Calculated properties

Calculations on Zr4Al3C6 in P63/mmc (+2.4% shear strain between [0001] and [11-20]) with DFT (PBEsol) yield a mean nearest-neighbor separation of 2.152 Å, a minimum distance from Al to its nearest neighbors of 1.923 Å and a maximum distance from Al to its first-shell neighbors of 2.056 Å.
Calculations on Mg2Cd3Te5 in R3m, #160 (under uniaxial strain of +2% in the [0001] direction, other dimensions fixed) with r2SCAN meta-GGA yield a mean nearest-neighbor separation of 2.834 Å, a minimum distance from Cd to its nearest neighbors of 2.849 Å and a maximum distance from Cd to its first-shell neighbors of 2.871 Å.
Calculations on a sheet of SnO2 (-1% uniaxial strain in its plane, at right angles to a shortest lattice vector) with DFT (PBEsol) yield a mean nearest-neighbor separation of 2.083 Å, a thickness excluding van der Waals radii of 2.018 Å, a minimum distance from Sn to its nearest neighbors of 2.083 Å, a maximum distance from Sn to its first-shell neighbors of 2.097 Å and a resulting in-plane strain in the transverse direction of 0.293 %.
With DFT (PBEsol), we obtain for chalcopyrite AgGaSe2 ((001) in-plane biaxial strain of -3.6%, no out-of-plane cell relaxation) a mean nearest-neighbor separation of 2.412 Å, a minimum distance from Ga to its nearest neighbors of 2.374 Å and a maximum distance from Ga to its first-shell neighbors of 2.374 Å.
Calculations on clausthalite (PbSe) (under uniaxial strain of +3% in the [110] direction, other dimensions fixed) with rev-vdW-DF2 yield a mean nearest-neighbor separation of 3.085 Å, a minimum distance from Pb to its nearest neighbors of 3.085 Å and a maximum distance from Pb to its first-shell neighbors of 3.131 Å.
With DFT (PBEsol), we obtain for Be4La2YScO10 in P1, #1 (under uniaxial strain of -3% in the [001] direction, other dimensions fixed) a mean nearest-neighbor separation of 1.747 Å, a minimum distance from O to its nearest neighbors of 1.573 Å and a maximum distance from O to its first-shell neighbors of 1.681 Å.
With PBE+D3(BJ), we obtain for Al4TeSe2S in P3m1, #156 (+0.75% [1-100]/[0001] shear strain) a mean nearest-neighbor separation of 2.472 Å, a minimum distance from Se to its nearest neighbors of 2.463 Å and a maximum distance from Se to its first-shell neighbors of 2.465 Å.
With r2SCAN meta-GGA, we obtain for In2AlAs3 in Pm (+2.4% uniaxial strain along [100], other dimensions held) a mean nearest-neighbor separation of 2.551 Å, a minimum distance from In to its nearest neighbors of 2.620 Å and a maximum distance from In to its first-shell neighbors of 2.690 Å.
With DFT (PBE), we obtain for InTiO3 in Pm-3m, #221 (at the lattice parameters of LaTiO3) a mean nearest-neighbor separation of 2.141 Å and an average In-site bond length (12 nearest neighbors) of 2.797 Å.
Calculations on cubic double perovskite CoPb2TeO6 with DFT (PBE) (remark: not the ground state; doubtful) yield a mean nearest-neighbor separation of 2.174 Å.
Calculations on HfSiO4 in F-43m, #216 ((001) in-plane biaxial strain of -2.25%, no out-of-plane cell relaxation) with DFT (PBE) yield a mean nearest-neighbor separation of 1.659 Å, a minimum distance from Hf to its nearest neighbors of 1.907 Å and a maximum distance from Hf to its first-shell neighbors of 1.907 Å.
Calculations on WTi2SiO8 in Pm, #6 (at the lattice parameters of WHf2SiO8) with r2SCAN meta-GGA yield a mean nearest-neighbor separation of 1.882 Å and an average Ti-site bond length (6 nearest neighbors) of 2.034 Å.